crystal	case	functional	remark	result
amorphous Al2O3 with 7.2 OH per 100 Å² of surface	reaction C5HF6O2* + H2 → Hhfac + H* at a full inhibitor layer of hexafluoroacetylacetone (enol) (bound by Hhfac + OH* → C5HO2F6* + H2O; 2.7 per nm²), 1.11 nm² of surface per supercell	r²SCAN+rVV10	this method missed its lab check on layers' densities and losses; one patch of a glass that a learned potential made; the slab has a lower form	transition-state energy (relative to the separated reactants) 1.70 eV; largest barrier from a minimum on the path itself 1.59 eV; reaction energy (from the separated reactants to the adsorbed products) 1.68 eV; reaction energy (from the separated reactants to the separated products) 2.34 eV; desorption energy of the gaseous product 0.66 eV
NH2/NH-terminated β-Si3N4(0001) (6.0 NH2 nm⁻², 6.0 NH nm⁻²)	reaction N-H* + HfBr4 → N-HfBr3* + HBr (first ligand exchange), slab model with a 1.50 nm² lateral cell	HSE06-D3(BJ)//r²SCAN+rVV10	r2SCAN+rVV10 missed its lab check on barriers; a lower path may exist	transition-state energy (relative to the separated reactants) -0.84 eV; reverse barrier (from an intermediate) 0.70 eV
amorphous SiO2 with 4.1 OH per 100 Å² of surface	reaction O-H* + MoCl5 → O-MoCl4* + HCl at a full inhibitor layer of butylphosphonic acid (bound by BuPO3H2 + OH* → PC4H10O3* + H2O; 3.4 per nm²), 1.45 nm² of surface per supercell	HSE06-D3(BJ)//r²SCAN+rVV10	not checked against measurements; a higher saddle may lie on the way; from a constrained structure, not a true saddle; one patch of a glass that a learned potential made; the slab has a lower form	transition-state energy (relative to the separated reactants) 2.37 eV; activation barrier (from the adsorbed state) 3.27 eV; shift of the transition-state energy by the inhibitor (inhibited less uninhibited surface, each at its best site) 2.88 eV
bare Ru(0001)	reaction [C4H7O]* + Ru(EtCp)(dmpd) → dmpd* + [C4H7O]Ru(EtCp)* (Ru(EtCp)(dmpd) = (2,4-dimethylpentadienyl)(ethylcyclopentadienyl)ruthenium) at a full inhibitor layer of butanal (bound by butanal → C4H7O* + ½ H2; 3.8 per nm²), 1.57 nm² cell	rev-vdW-DF2//r²SCAN+rVV10	not checked against measurements; from a constrained structure, not a true saddle	transition-state energy (relative to the separated reactants) 4.82 eV; activation barrier (from the adsorbed state) 5.43 eV
bare W(110) surface	reaction [C5H7O2]* + Ru(tmm)(CO)3 → [C5H7O2]Ru(tmm)(CO)2* + CO (Ru(tmm)(CO)3 = tricarbonyl(trimethylenemethane)ruthenium) at a full inhibitor layer of acetylacetone (enol) (bound by Hacac → C5H7O2* + ½ H2; 2.7 per nm²), 1.48 nm² of surface per supercell	rev-vdW-DF2//r²SCAN+rVV10	not checked against measurements; a higher saddle may lie on the way; the top may be a constrained point on the way into the layer	transition-state energy (relative to the separated reactants) 2.43 eV
amorphous HfO2 with 6.7 OH per 100 Å² of surface	reaction O-[C3H7Cl2Si]* + HfCp(NMe2)3 → O-Hf(C5H5)(NMe2)2* + [C3H7Cl2Si]NMe2* (HfCp(NMe2)3 = (cyclopentadienyl)tris(dimethylamido)hafnium) at a full inhibitor layer of trichloro(propyl)silane (bound by Si(nPr)Cl3 + H* → SiC3H7Cl2* + HCl; 2.5 per nm²), less one molecule per cell,, 1.19 nm² of surface per supercell	r²SCAN+rVV10	not checked against measurements; one patch of a glass that a learned potential made	transition-state energy (relative to the separated reactants) 0.95 eV; activation barrier (from the adsorbed state) 2.03 eV